Computed values

NaCl-type ZnSe by DFT (LDA) -> energy of formation -0.4 eV per atom [experimental value: ZnSe (F-43m): formation enthalpy = -163 kJ/mol (298 K)]
tetragonal Mg3SeTe2 (I-4m2, No. 119) by DFT-PBEsol -> energy of formation -0.9 eV per atom
tetragonal SnZrCa2O6 (P4/mmm, No. 123) by DFT-PBEsol -> energy of formation -2.7 eV per atom
W3Re (P2/m) by DFT-r2SCAN (remark: doubtful: it includes the strain energy of another functional's geometry) -> energy of formation 0.0 eV per atom
monoclinic Pb9Si2C5 (Pm, No. 6) by vdW-DF-cx (remark: doubtful: it includes the strain energy of another functional's geometry) -> energy of formation 0.8 eV per atom
trigonal ordered Cd0.5Zn0.5Te (P3m1, No. 156) by DFT-r2SCAN (remark: doubtful: it includes the strain energy of another functional's geometry) -> energy of formation -0.5 eV per atom
rhombohedral ordered LuGa0.5Al0.5O3 (R3, No. 146) by DFT-PBE -> energy of formation -2.9 eV per atom
monoclinic MgAgLiTe2 (C2/m, No. 12) by DFT-PBEsol -> energy of formation -0.3 eV per atom
cubic Sc4CN3 (Pm-3m, No. 221) by PET-OMat-S (machine-learned potential) -> energy of formation -1.5 eV per atom
HfNbCN (P3m1) by DFT-PBE -> energy of formation -0.7 eV per atom
rhombohedral ordered InGa0.5Al0.5Se3 (R3, No. 146) by DFT-PBE (remark: doubtful: it includes the strain energy of another functional's geometry) -> energy of formation -0.5 eV per atom
monoclinic SnTi2Ca3O9 (Cm, No. 8) by MACE-MPA-0 (machine-learned potential) -> energy of formation -2.9 eV per atom